Y$_4$Sb$_3$O$_{12}$(AsO$_4$) [C2] | r²SCAN | formation energy: -2.58 eV per atom
(0001)-oriented WB$_2$S$_4$ surface [P3] | r²SCAN+rVV10 | surface energy: 0.14 J/m²
Lu$_2$MoO$_6$ [C2/c] | Boltzmann equation in r²SCAN | share of the lattice thermal conductivity that is tunnelling between modes at 300 K by the Boltzmann equation in r2SCAN: 21.45 % | ratio of the lattice thermal conductivity in r2SCAN at 300 K in the best direction to that in the worst: 1.4 | lattice thermal conductivity in r2SCAN at 300 K in the worst direction: 2.21 W/(m K) | mean width of the phonons, as a share of their frequency, in r2SCAN at 300 K: 2.6 % | mean lattice thermal conductivity at 300 K by the Boltzmann equation in r2SCAN: 2.60 W/(m K)
MgGa$_2$SiN$_4$ [Pmn2$_1$] | HSE | calculated least direct gap: 4.53 eV | calculated band gap with spin-orbit coupling: 4.45 eV
PdPo [P6$_3$/mmc] | r²SCAN | density: 11.15 g/cm³ | energy above competing phases: -26 meV/atom | cohesive energy: 3.41 eV/atom | states at Fermi level: 0.48 per eV per atom
LaMgZnNbN4 [Cc] | HSE | calculated least direct gap: 3.06 eV | calculated band gap with spin-orbit coupling: 2.47 eV
Na$_3$W$_2$O$_7$ [Cmc2$_1$], wavelength: 633, thickness: 10 | GGA-PBEsol | contrast of the reflectance between polarisations at 633 nm: 15 points
zinc blende GeC | r²SCAN+rVV10 | calculated least direct gap: 3.79 eV
AgGa$_3$ [Pmm2] | r²SCAN+rVV10 | volume: 17.6 Å³ per atom
BiNbO$_4$ [P2/c] | G0W0 with spin-orbit coupling | calculated band gap: 3.34 eV; vs measured: BiNbO4 (phase not stated): band gap = 2.6 eV
Pd6Ag2P [Fm-3m] | r²SCAN | bulk modulus: 149 GPa
Ta$_{10}$Co$_{10}$AlGe$_9$ [P$\bar{4}$] | r²SCAN | shear modulus: 105 GPa | Young's modulus: 268 GPa
CaCdO$_2$ [R$\bar{3}$m] | r²SCAN+rVV10 | shear modulus: 62 GPa | Young's modulus: 162 GPa
beta-TiCu$_3$, start: r²SCAN | G0W0@r²SCAN | lifetime of electrons at 2 eV by G0W0: 2.8 fs | inelastic mean free path of electrons at 2 eV by G0W0: 0.8 nm | lifetime of holes at 2 eV by G0W0: 9.5 fs | inelastic mean free path of holes at 2 eV by G0W0: 2.0 nm | inelastic mean free path of electrons at 5 eV by G0W0: 0.7 nm
Mo2Tc [P42/mmc], (201) surface | r²SCAN+rVV10 | surface energy: 3.49 J/m²
Ni2Ir [Cmcm] | r²SCAN | shear modulus: 108 GPa | Young's modulus: 283 GPa
CdZnGe2O6 [R3], temperature: 300, bands: hse06, carriers: electrons, doping: 19 | strained cells' levels (r²SCAN, without spin-orbit coupling) | electrons' deformation potential: 11.1 eV
SiC [Pbca], start: r²SCAN, carriers: holes | G0W0@r²SCAN, with spin-orbit coupling where it matters, averaged at 300 K, over all directions | mean hole mass by G0W0: 1.13 mₑ; vs measured: SiC (6H, P63mc): hole mass = 1 m_e
Sr6Mg23In [Fm-3m] | r²SCAN | volume: 28.3 Å³ per atom
(10$\bar{1}$2)-oriented ZrBeB surface [P6$_3$/mmc] | r²SCAN | work function: 4.00 eV
Li2RuSi3 [P63/mmc], (21-30) surface | r²SCAN | surface energy: 0.94 J/m²
Mg2AgB3 [Cmcm], (190) surface | r²SCAN | work function: 3.86 eV
defect chalcopyrite ZnGa2Te4 [I-4] | r²SCAN+rVV10 | shear modulus: 23 GPa | Young's modulus: 57 GPa
Cu$_2$SiTe$_2$Se [Cmc2$_1$] | r²SCAN | electron-phonon coupling λ with 0.1 holes per atom in r2SCAN: 0.27 | logarithmic mean energy of the phonons that couple with 0.1 holes per atom in r2SCAN: 10.5 meV | superconducting temperature by anisotropic theory with 0.1 holes per atom in r2SCAN: 0.0 K | superconducting temperature with 0.1 holes per atom in r2SCAN: 0.0 K
K8Bi3Ta5O24 [R-3m] | G0W0@r²SCAN (with r²SCAN's spin-orbit coupling added) | calculated least direct gap by G0W0 with spin-orbit coupling: 3.25 eV | calculated excess of the least direct gap over the band gap by G0W0 with spin-orbit coupling: 0.05 eV
Nb$_2$ON$_2$F [I4/mmm] | r²SCAN, for the best-conducting or the mean polarisation | energy of the lowest plasmon for the best-conducting or the mean polarisation: 1.85 eV
Ga$_2$O$_2$NCl$_5$ [P$\bar{1}$], element: N | BSE on r²SCAN | depth of the N K edge's first peak under the conduction band by the Bethe-Salpeter equation: 5.1 eV | linear dichroism of the N K edge: 23.86 Mb
Mg$_6$CBi$_2$ [Fm$\bar{3}$m] | r²SCAN | calculated band gap: 0.00 eV
IBr [Pnma] | r²SCAN+D4 | shear modulus: 8 GPa | Young's modulus: 19 GPa
TaS [P$\bar{6}$m2] | r²SCAN | formation energy: -0.79 eV per atom
Cs$_8$AuIn$_8$Ga$_3$ [R$\bar{3}$c] | r²SCAN | volume: 42.6 Å³ per atom
CaYNbVO$_6$ [Pc] | r²SCAN+U | largest atomic moment: 2.09 μB | magnetisation: 0.00 T | lead of parallel spins over the best other order: -13 meV per magnetic atom